SevenNet-l3i5 (machine-learned potential) predicts that tungsten zirconium silicide (WZrSi2) (Imm2, no. 44) (remark: without LO-TO splitting) has a highest Γ-point phonon frequency of 398 1/cm.
r2SCAN meta-GGA predicts that Si9C (R3m) (remark: without LO-TO splitting) has a highest Γ-point phonon frequency of 737 1/cm.
r2SCAN meta-GGA gives Ba4Cd2BiAsSb2 (Pm, no. 6) (remark: without LO-TO splitting) a highest Γ-point phonon frequency of 162 1/cm.
r2SCAN meta-GGA gives MgMnC2O6 (R-3, no. 148) (remark: without LO-TO splitting) a highest Γ-point phonon frequency of 1441 1/cm.
HSE06 hybrid DFT gives MoSi2C3 (Imm2) (remark: without LO-TO splitting) a highest Γ-point phonon frequency of 816 1/cm.
DFT-LDA gives scandium copper silicide (ScCuSi) (P6_3/mmc, no. 194) (biaxial ε∥ = +1.6%, (0001) plane) (remark: without LO-TO splitting) a highest Γ-point phonon frequency of 350 1/cm.
PET-MAD-S 1.6 (machine-learned potential) predicts that titanium niobium aluminum nitride (Ti3NbAl2N2) (P3m1, no. 156) (remark: without LO-TO splitting) has a highest Γ-point phonon frequency of 597 1/cm.
DFT (PBEsol) predicts that chalcopyrite ZnSiAs2 (under 6 GPa pressure) (remark: without LO-TO splitting) has a highest Γ-point phonon frequency of 422 1/cm.
r2SCAN+D3(BJ) predicts that ZrS2Br2 (C2/m, no. 12) (biaxial ε∥ = +1%, (001) plane) (remark: without LO-TO splitting) has a highest Γ-point phonon frequency of 556 1/cm.
DFT (PBEsol) predicts that intermetallic AgCu2Al (P4/mmm, no. 123) (remark: without LO-TO splitting) has a highest Γ-point phonon frequency of 267 1/cm.
DFT (PBEsol) gives intermetallic TiTaMoAl (F-43m, no. 216) (remark: without LO-TO splitting) a highest Γ-point phonon frequency of 329 1/cm.
HSE06 hybrid DFT predicts that ordered InAs0.25P0.75 (Pm-3m, no. 221) (under uniaxial strain of +2% in the [110] direction, other dimensions fixed) (remark: without LO-TO splitting) has a highest Γ-point phonon frequency of 258 1/cm.
DFT (PBEsol) gives intermetallic Ca2Mg3Pd2 (C2/m, no. 12) (remark: without LO-TO splitting) a highest Γ-point phonon frequency of 274 1/cm.
r2SCAN+D3(BJ) gives potassium sodium vanadium oxide (KNa2VO4) (I-42m, no. 121) (remark: without LO-TO splitting) a highest Γ-point phonon frequency of 837 1/cm.
DFT (PBEsol) gives intermetallic HfTaInAl (P4mm, no. 99) (remark: without LO-TO splitting) a highest Γ-point phonon frequency of 326 1/cm.
r2SCAN meta-GGA predicts that intermetallic Cu2NiPt (P4/mmm, no. 123) (remark: doubtful; without LO-TO splitting) has a highest Γ-point phonon frequency of 247 1/cm.